r2SCAN+rVV10 run on tetragonal Si2BAs (I-42d, #122) finished: density = 3.65 g/cm³, energy above competing phases = 8 meV/atom, cohesive energy = 4.85 eV/atom